Calculated properties

| formula | system | functional | remark | result |
|---|---|---|---|---|
| a-InZnO (In:Zn = 5:1) | O atom (bonded to 3 In and 1 Zn; 2.56 Å from the defect) at an O vacancy (charge +2; the missing O was bonded to 2 In and 1 Zn; nearest metals Zn at 2.1 Å, In at 2.5 Å, In at 2.5 Å, Zn at 2.6 Å and In at 3.4 Å) | LAK on r²SCAN geometries | such values missed their lab check; a learned potential made the glass; the sign means little, as η is near 1 | ¹⁷O C_Q 1.10 MHz |
| a-InGaO (In:Ga = 1:1) | O atom (bonded to 3 Ga; 3.76 Å from the defect) at interstitial H (charge +1; as a hydroxyl; nearest metals Ga at 2.4 Å, Ga at 2.5 Å, Ga at 2.5 Å, Ga at 2.6 Å and In at 3.2 Å) | r2SCAN | such values missed their lab check; a learned potential made the glass | ¹⁷O C_Q 4.94 MHz; electric-field-gradient (EFG) asymmetry η 0.70 |
| amorphous In2O3 | O atom (bonded to 4 In at 2.16 to 2.24 Å), defect-free, quenched sample 7 | r²SCAN with semicore states | such values missed their lab check; a learned potential made the glass | ¹⁷O C_Q 2.96 MHz |
| a-GaZnO (Ga:Zn = 5:1) | O atom (bonded to 3 Ga and 1 Zn; to 2 Ga and 1 Zn without the defect; 2.22 Å from the defect) at an O vacancy holding one H (charge +1; as H on metal; the missing O was bonded to 3 Ga; nearest metals Ga at 1.6 Å, Ga at 1.9 Å, Ga at 2.3 Å, Ga at 3.2 Å and Ga at 3.6 Å) | HSE06 on r²SCAN geometries | such values missed their lab check; a learned potential made the glass; includes a lasting rearrangement of the glass | ¹⁷O C_Q 4.22 MHz |
| a-InZnO (In:Zn = 1:3) | O atom (bonded to 4 Zn; 3.80 Å from the defect) at interstitial H (charge -1; as a hydroxyl; nearest metals In at 2.6 Å, Zn at 2.7 Å, In at 2.7 Å, Zn at 2.9 Å and Zn at 2.9 Å) | LAK on r²SCAN geometries | such values missed their lab check; a learned potential made the glass; it may ionize in a larger cell; metals trap two of the electrons, and in HSE06 such forms are almost never as stable as charge +1; includes a lasting rearrangement of the glass | ¹⁷O C_Q 2.05 MHz |
| a-InGaO (In:Ga = 2:1) | O atom (bonded to 1 In and 2 Ga at 1.84 to 2.25 Å), undefected host, quenched structure no. 4 | r²SCAN with semicore states | such values missed their lab check; a learned potential made the glass | ¹⁷O C_Q 4.78 MHz |
| a-GaZnO (Ga:Zn = 1:5) | O atom (bonded to 4 Zn at 1.95 to 2.14 Å), undefected host, quenched structure no. 5 | r²SCAN with semicore states | such values missed their lab check; a learned potential made the glass | ¹⁷O C_Q 1.58 MHz |
| a-InGaO (In:Ga = 1:2) | O atom (bonded to 2 In and 1 Ga; 3.99 Å from the defect) at interstitial H (charge +1; as a hydroxyl; nearest metals Ga at 2.3 Å, Ga at 2.7 Å, In at 2.7 Å, Ga at 2.8 Å and Ga at 2.9 Å) | HSE06 on r²SCAN geometries | such values missed their lab check; a learned potential made the glass; includes a lasting rearrangement of the glass | ¹⁷O C_Q 4.86 MHz |
| amorphous In-Ga oxide (In:Ga = 1:5) | O atom (bonded to 1 In and 2 Ga at 1.78 to 2.11 Å), defect-free, quenched sample 3 | LAK on r²SCAN geometries | such values missed their lab check; a learned potential made the glass | ¹⁷O C_Q 5.33 MHz |
| In-Ga-Zn oxide (amorphous, 1:4:1 metal atomic ratio) | O atom (bonded to 1 In and 2 Ga; 2.72 Å from the defect) at an O vacancy holding one H (charge -1; as H on metal; the missing O was bonded to 1 In, 1 Ga and 1 Zn; nearest metals Zn at 2.2 Å, Ga at 2.2 Å, In at 2.5 Å, Ga at 2.8 Å and Zn at 3.1 Å) | r2SCAN | such values missed their lab check; a learned potential made the glass; it may ionize in a larger cell; metals trap two of the electrons, and in HSE06 such forms are almost never as stable as charge +1 | ¹⁷O C_Q 4.79 MHz; electric-field-gradient (EFG) asymmetry η 0.56 |
| amorphous In-Ga-Zn oxide (In:Ga:Zn = 4:1:1) | O atom (bonded to 4 In at 2.08 to 2.21 Å), defect-free, quenched sample 7 | LAK on r²SCAN geometries | such values missed their lab check; a learned potential made the glass | ¹⁷O C_Q -1.84 MHz |
| amorphous In-Ga-Zn oxide (In:Ga:Zn = 10:1:1) | O atom (bonded to 4 In; 3.31 Å from the defect) at an O vacancy (charge 0; the missing O was bonded to 3 In and 1 Ga; nearest metals Ga at 1.7 Å, In at 1.9 Å, In at 2.4 Å, In at 2.9 Å and In at 3.5 Å) | r2SCAN | such values missed their lab check; a learned potential made the glass | ¹⁷O C_Q 3.56 MHz; electric-field-gradient (EFG) asymmetry η 0.32 |
| a-InGaZnO4 | O atom (bonded to 3 Ga; 3.51 Å from the defect) at an O vacancy holding one H (charge -1; as H on metal; the missing O was bonded to 3 In; nearest metals In at 1.7 Å, In at 1.8 Å, In at 2.2 Å, Zn at 3.1 Å and In at 3.2 Å) | LAK on r²SCAN geometries | such values missed their lab check; a learned potential made the glass; it may ionize in a larger cell; metals trap two of the electrons, and in HSE06 such forms are almost never as stable as charge +1 | ¹⁷O C_Q 5.66 MHz |
| amorphous In-Ga-Zn oxide (In:Ga:Zn = 5:1:6) | O atom (bonded to 3 In and 1 Zn; 3.72 Å from the defect) at an O vacancy (charge +2; the missing O was bonded to 1 In, 1 Ga and 2 Zn; nearest metals Zn at 1.9 Å, Zn at 2.2 Å, Ga at 2.4 Å, In at 2.6 Å and Zn at 3.1 Å) | LAK on r²SCAN geometries | such values missed their lab check; a learned potential made the glass | ¹⁷O C_Q 2.15 MHz |
| amorphous Ga-Zn oxide (Ga:Zn = 1:2) | O atom (bonded to 4 Zn; 3.07 Å from the defect) at an O vacancy holding two H (charge 0; as two H on metals; the missing O was bonded to 4 Zn; nearest metals Zn at 1.6 Å, Zn at 1.8 Å, Zn at 2.3 Å, Zn at 2.6 Å and Zn at 3.4 Å) | HSE06 on r²SCAN geometries | such values missed their lab check; a learned potential made the glass; the sign means little, as η is near 1 | ¹⁷O C_Q -1.74 MHz |
| amorphous Ga-Zn oxide (Ga:Zn = 2:1) | O atom (bonded to 3 Ga and 1 Zn; to 2 Ga and 1 Zn without the defect; 3.43 Å from the defect) at interstitial H (charge -1; as a hydroxyl; nearest metals Ga at 2.4 Å, Ga at 2.4 Å, Ga at 2.6 Å, Ga at 2.9 Å and Ga at 3.0 Å) | r2SCAN | such values missed their lab check; a learned potential made the glass; metals trap two of the electrons; includes a lasting rearrangement of the glass; the sign means little, as η is near 1 | ¹⁷O C_Q -3.19 MHz; electric-field-gradient (EFG) asymmetry η 0.99 |